Crystal & Space group & Functional & Remark & Conduction-band effective mass [m_e] \\
\hline
monoclinic InAl₂GaTeSe₃ & No. 8 & rVV10 & - & 0.13 \\
tetragonal AgInGa₄S₄Se₄ & No. 111 & r2SCAN meta-GGA & - & 0.20 \\
rhombohedral Pb₂CdSnS₄ & No. 160 & r2SCAN meta-GGA & doubtful & 0.29 \\
trigonal CaSiTeO₆ & No. 149 & DFT (PBEsol) & - & 0.54 \\
monoclinic Ge₃S₂BrCl & No. 8 & DFT-LDA & - & 0.27 \\
rhombohedral CsSbCl₆ & No. 148 & mBEEF & - & 1.28 \\
monoclinic MgZn₃Se₂Te₂ & No. 5 & PBEsol+D3(BJ) & - & 0.11 \\
monoclinic Sn₂HfSiO₈ & No. 12 & MGGAC & - & 0.34 \\